Computed values

1. Tl₂PoTe₃ [R3̄m]: HSE06 with spin-orbit coupling band gap by HSE06 with spin-orbit coupling 0.07 eV, inversion energy by HSE06 (negative if inverted) -0.35 eV